Task: estimate the DFT (r2SCAN) result for cubic Sc3Zn3O (Fd-3m).
Answer: ΔH_f -1.24 eV/atom

Q: What does DFT (r2SCAN) give for monoclinic FeAsP (P2_1/c)?
A: The shortest Fe–P bond length is 2.24 Å and the shortest Fe–As bond length is 2.34 Å.

Q: What does DFT (r2SCAN) give for SrCa2GeO (P4/mmm)?
A: The optical absorption per unit volume of a small spherical particle in water between 400 and 700 nm is 12 μm²/μm³ and the optical absorption per unit volume of a small spherical particle in water between 700 and 1350 nm is 4.2 μm²/μm³.

Task: estimate the r2SCAN+rVV10 result for monoclinic CsNbCl6 (caesium hexachloroniobate(V)) (C2/c).
Answer: energy separation between the two highest valence bands 0.00 eV

Task: estimate the DFT (r2SCAN) result for antiperovskite Y3SnC.
Answer: optical dielectric constant (real part, 633 nm) 5.6 and optical dielectric constant (imaginary part, 633 nm) 16

Q: What does DFT (r2SCAN) give for tetragonal La2Ag4ZnAl3 (P-4m2)?
A: The Im ε_inter at ħω = 3 eV is 5.2 and the Im ε_inter at ħω = 5 eV is 7.9.

Task: estimate the DFT (r2SCAN) result for triclinic Ca4RuN4 (P-1).
Answer: ruthenium electric field gradient (V_zz) 21.9 ×10²¹ V/m², EFG asymmetry (Ru) 0.23, magnitude of the Ru quadrupole coupling constant 243 MHz and highest ν_NQR(Ru) 72.2 MHz

Task: estimate the r2SCAN+U+rVV10 result for monoclinic KV2Br6 (C2/m).
Answer: magnitude of the V quadrupole coupling constant 4.08 MHz and highest ν_NQR(V) 0.874 MHz

Task: estimate the DFT (r2SCAN) result for tetragonal MnPt2Ag (P4/mmm).
Answer: density of states at the Fermi energy 0.40 per eV per atom

Q: What does DFT (r2SCAN) give for tetragonal Au4Al (I4/m)?
A: The L* value is 87, the CIELAB a* is 1, the CIELAB b* is 11 and the CIE 1976 a,b chroma is 11.

Q: What does DFT (r2SCAN) give for Ta2Ga3Al4 (C2/m)?
A: The optical dielectric constant (real part, 633 nm) is 17 and the optical dielectric constant (imaginary part, 633 nm) is 28.

Q: What does DFT (r2SCAN) give for tetragonal BaLaRh2N2 (P-4m2)?
A: The V/N is 19.3 Å^3/atom.